First-principles data

Ir4Ti4LuGd (Cmmm) | HSE06 hybrid DFT | computed E_gap: 0.00 eV
La5PAs4 (Immm) | HISS | computed E_gap: 0.20 eV
RuTi3 (P4/mmm) | r²SCAN-L | computed E_gap: 0.00 eV
SrCuBi (R3m) | HSE06 hybrid DFT | computed E_gap: 0.00 eV
PtMg2Sr (11-20) (R3m), film 13.8 angstroms in thickness | HISS | computed E_gap: 0.00 eV
AuLaSrGe (110) (F-43m), film 7.9 angstroms in thickness | HISS+SOC | computed E_gap: 0.00 eV
Mg2BrI3 (Pm) | TASK | computed E_gap: 5.76 eV
Al4FeMn (101) (P4/mmm), film 11.3 angstroms in thickness | PBEsol+DMFT | computed E_gap: 0.00 eV
InNb8 (110) (I4/mmm), film 6.9 angstroms in thickness | optB88-vdW | computed E_gap: 0.00 eV
MoTaC2 (P2) | optB88-vdW | computed E_gap: 0.00 eV
Ta2NiSe6 (C2/m), freestanding sheet, 2L | DFT (PBEsol) | computed E_gap: 0.00 eV
RaAgSF (P4/nmm), (100) surface, 4.3 Å film | HSE06 hybrid DFT | computed E_gap: 2.00 eV
MoNCl3 (P-1), freestanding sheet, 2L | rVV10 | computed E_gap: 1.58 eV
Ca, (0001) film, about 13 Å thick | DFT-LDA | computed E_gap: 0.00 eV
ZrTl2Br6, (001) surface slab, roughly 12 angstroms thick, using the ordered phase's crystallographic axes, outermost bromine atoms replaced by iodine | TM | computed E_gap: 2.41 eV
Al5PSb4 (100) (I-4), film 14.2 angstroms in thickness | HSE06 hybrid DFT | computed E_gap: 0.63 eV
Zr6CO2 (10-10) (P-31m), film 14.6 angstroms in thickness | HSE06 hybrid DFT | computed E_gap: 0.00 eV
CoSe (R-3m) | r2SCAN meta-GGA | computed E_gap: 0.00 eV
Cd4MgSe5 (010) (Cm), film 8.6 angstroms in thickness | HSE12s | computed E_gap: 2.54 eV
AuCa2O2Br (11-20) (R-3m), film 9.4 angstroms in thickness | DFT (PBEsol) | computed E_gap: 2.22 eV
Mn2TiSe4 (Cm) | HISS (remark: doubtful) | computed E_gap: 0.28 eV
Rh3Ir, (111) surface slab, ~11 Å thick, outermost Ir replaced by Pt | HSE06 hybrid DFT | computed E_gap: 0.00 eV
CoV (P63/mmc), (10-10) surface, 4.1 Å film | r2SCAN meta-GGA (remark: doubtful) | computed E_gap: 0.00 eV
Hf2ScCaN4 (110) (Imma), film 6.9 angstroms in thickness | HSE06 hybrid DFT | computed E_gap: 0.00 eV
V (Pm-3n) | r²SCAN+D3(BJ)-ATM | computed E_gap: 0.00 eV [lab value: V (Im-3m): band gap 0 eV (a metal, no gap)]
NiPt2Co3Si3 (P3m1) | PBEsol+DMFT | computed E_gap: 0.00 eV
Al5Rh6Mn (010) (Cmmm), film 6.3 angstroms in thickness | DFT (PBEsol) | computed E_gap: 0.00 eV
La3N2S (11-20) (P-3m1), film 7.6 angstroms in thickness | r2SCAN meta-GGA | computed E_gap: 0.00 eV
Ag4Pd5Mg (101) (P4/mmm), film 9.3 angstroms in thickness | HSE06 hybrid DFT | computed E_gap: 0.00 eV
NiCo3S8 (C2/m) | HSE06 hybrid DFT | computed E_gap: 0.00 eV
Rh3Lu3LiNa2Sb3 (Imm2) | AM05 (remark: doubtful: the gap is so narrow that the bands may be crossed or inverted) | computed E_gap: 0.09 eV
ZnAg2F5 (001) (Cmcm), film 5.3 angstroms in thickness | HSE06 hybrid DFT | computed E_gap: 0.00 eV